Computed values

| crystal | space group | case | theory | result | measured |
|---|---|---|---|---|---|
| monoclinic indium aluminum arsenide In$_{5}$AlAs$_{6}$ | Pm | - | PET-MAD-S 1.6 (machine-learned potential) | lowest zone-center optical phonon frequency (negative if imaginary) 40.39 cm^-1 | - |
| rhombohedral Ga$_{2}$Al$_{2}$B$_{3}$As$_{7}$ | R3m | - | MACE-MPA-0 (machine-learned potential) | lowest zone-center optical phonon frequency (negative if imaginary) 34.38 cm^-1 | - |
| triclinic C$_{5}$H$_{10}$N$_{2}$NiO$_{8}$ | P$\bar{1}$ | P = 4 GPa | BEEF-vdW | lowest zone-center optical phonon frequency (negative if imaginary) 49.81 cm^-1 | - |
| tetragonal Ca$_{5}$PdCd$_{4}$ intermetallic | P4/mmm | - | PBEsol | lowest zone-center optical phonon frequency (negative if imaginary) 38.05 cm^-1 | - |
| Ir6CoSi7 | P4/mmm | - | r²SCAN | lowest zone-center optical phonon frequency (negative if imaginary) -27.11 cm^-1 | - |
| trigonal barium magnesium tantalum sulfide Ba$_{3}$MgTa$_{2}$S$_{9}$ | P$\bar{3}$m1 | - | PBEsol | lowest zone-center optical phonon frequency (negative if imaginary) -83.11 cm^-1 | - |
| tetragonal BaZn$_{2}$Bi$_{2}$ intermetallic | I4/mmm | - | MACE-MPA-0 (machine-learned potential) | lowest zone-center optical phonon frequency (negative if imaginary) 51.80 cm^-1 | - |
| cubic C$_{12}$O$_{12}$Ru$_{4}$S$_{4}$ | I$\bar{4}$3m | P = 3 GPa | r2SCAN+rVV10 | lowest zone-center optical phonon frequency (negative if imaginary) 83.77 cm^-1 | - |
| monoclinic C$_{3}$H$_{9}$Br$_{2}$IS | C2/c | - | HSE06 | lowest zone-center optical phonon frequency (negative if imaginary) 12.13 cm^-1 | - |
| tetragonal tin zirconium titanium oxide SnZrTi$_{2}$O$_{8}$ | P422 | - | CHGNet 0.3.0 (machine-learned potential) | lowest zone-center optical phonon frequency (negative if imaginary) 83.46 cm^-1 | - |
| rhombohedral IrAgNi$_{2}$Al$_{4}$ intermetallic | R$\bar{3}$m | - | PBEsol | lowest zone-center optical phonon frequency (negative if imaginary) 70.42 cm^-1 | - |
| hexagonal Pd$_{2}$Pb$_{3}$ intermetallic | P6$_{3}$/mmc | - | PBEsol | lowest zone-center optical phonon frequency (negative if imaginary) 34.32 cm^-1 | - |
| cadmium(II) bromide (CdBr$_{2}$) | - | two-dimensional crystal, in-plane uniaxial ε = +2%, ⊥ shortest lattice translation | BLYP | lowest zone-center optical phonon frequency (negative if imaginary) 61.07 cm^-1 | - |
| Np2Rh2Sn | P4/mbm | - | PET-OMat-S (machine-learned potential) | lowest zone-center optical phonon frequency (negative if imaginary) 62.96 cm^-1 | - |
| orthorhombic Fe$_{3}$Pt intermetallic | Immm | - | EAM (force field) | lowest zone-center optical phonon frequency (negative if imaginary) 107.3 cm^-1 | - |
| tetragonal W$_{2}$Ta$_{3}$Ni intermetallic | P4/mmm | - | HSE06 | lowest zone-center optical phonon frequency (negative if imaginary) 65.84 cm^-1 | - |
| monoclinic ordered Bi$_{2}$S$_{0.5}$Se$_{0.5}$Te$_{2}$ | Cm | - | PET-MAD-S 1.6+D3(BJ) (machine-learned potential) | lowest zone-center optical phonon frequency (negative if imaginary) 32.64 cm^-1 | - |
| tetragonal Hf$_{3}$Mn$_{2}$Ag intermetallic | P4/mmm | - | HSE06 | lowest zone-center optical phonon frequency (negative if imaginary) 72.55 cm^-1 | - |
| monoclinic ordered SrCuCrTe$_{0.5}$S$_{2.5}$ | Pm | - | PET-OMat-S (machine-learned potential) | lowest zone-center optical phonon frequency (negative if imaginary) 59.64 cm^-1 | - |
| RbKNaBi | P63mc | - | PET-MAD-S 1.6 (machine-learned potential) | lowest zone-center optical phonon frequency (negative if imaginary) 31.32 cm^-1 | - |
| hexagonal magnesium gallium nitride Mg$_{3}$GaN$_{3}$ | P6$_{3}$/mmc | - | r²SCAN | lowest zone-center optical phonon frequency (negative if imaginary) 21.57 cm^-1 | - |
| tetragonal SrNiPtSn$_{2}$ intermetallic | P4/nmm | - | PET-OMat-S (machine-learned potential) | lowest zone-center optical phonon frequency (negative if imaginary) -40.25 cm^-1 | - |
| Ti5CoSi2 | P-4m2 | - | PBEsol | lowest zone-center optical phonon frequency (negative if imaginary) 111.0 cm^-1 | - |
| orthorhombic ordered PbHgSe$_{0.5}$Te$_{1.5}$ | Pmm2 | - | PET-MAD-S 1.6 (machine-learned potential) | lowest zone-center optical phonon frequency (negative if imaginary) 14.01 cm^-1 | - |
| PbSi4C5 | Cm | - | GFN1-xTB (tight binding) | lowest zone-center optical phonon frequency (negative if imaginary) 113.8 cm^-1 | - |
| rhombohedral ordered NbGa$_{0.5}$Al$_{1.5}$ | R$\bar{3}$m | - | PBEsol | lowest zone-center optical phonon frequency (negative if imaginary) 87.37 cm^-1 | - |
| orthorhombic Zr$_{3}$V$_{3}$Ir$_{2}$ intermetallic | Pmm2 | - | PET-MAD-S 1.6 (machine-learned potential) | lowest zone-center optical phonon frequency (negative if imaginary) 81.30 cm^-1 | - |
| orthorhombic MnPdPtNi intermetallic | Pmmm | - | PET-OMat-S (machine-learned potential) | lowest zone-center optical phonon frequency (negative if imaginary) 119.8 cm^-1 | - |
| cubic LiNbPtZn intermetallic | F$\bar{4}$3m | - | PET-OMat-S (machine-learned potential) | lowest zone-center optical phonon frequency (negative if imaginary) 170.1 cm^-1 | - |
| cubic magnesium silicide (Mg$_{2}$Si) | Fm$\bar{3}$m | uniaxial strain ε = +0.8% along [111] | PBEsol+D3(BJ) | lowest zone-center optical phonon frequency (negative if imaginary) 280.0 cm^-1 | - |
| monoclinic CaBiSe$_{2}$Br | C2/m | - | MACE-MPA-0 (machine-learned potential) | lowest zone-center optical phonon frequency (negative if imaginary) 19.97 cm^-1 | - |
| rhombohedral barium borate (BaB$_{2}$O$_{4}$) | R3c | uniaxial strain ε = -1% along [0001] | r²SCAN | lowest zone-center optical phonon frequency (negative if imaginary) 57.15 cm^-1; direction-averaged optical dielectric constant 2.704; directionally averaged long-wavelength refractive index 1.644; birefringence Δn (n$_{e}$ − n$_{o}$) -0.117 | unstrained BaB2O4 (beta, R3c): size of the birefringence 0.118; unstrained BaB2O4 (β, R3c): refractive index 1.66 (single crystal) |